DFT results

Formula, System, Functional, Remark, Result
hydroxylated (0001) surface of hexagonal La2O3 with 10.0 OH groups per nm², "reaction HfCl4 → HfCl3* + Cl*, lateral cell area: 1.20 nm²", r2SCAN+rVV10, "this method missed its lab check on barriers; other bonds change too; the slab has a lower form; the surface has many forms, and lower ones may exist", TS energy relative to separated reactants -3.19 eV
amorphous Si3N4 with 4.3 NH2 and 4.3 NH per nm², "reaction RuO4 → RuO4* (in which the surface's Si-N bond parts) at a full inhibitor layer of octylphosphonic acid (bound by OctPO3H2 + NH2* → PC8H18O3* + NH3; 4.3 per nm²), less one molecule per cell,, 1.16 nm² cell", rev-vdW-DF2//r2SCAN+rVV10, "not checked against measurements; a structure isn't fully relaxed; from a constrained structure, not a true saddle; its edge-sharing tetrahedra may be unusually reactive; its electronic state is in doubt; one patch of a glass that a learned potential made; other bonds change too; the reference layer relaxed to a lower form; the slab has a lower form", "TS energy relative to separated reactants 5.36 eV; activation energy from the adsorbed state 5.66 eV; ΔE_TS = E_TS(with inhibitor) − E_TS(without inhibitor), best site on each surface 5.04 eV"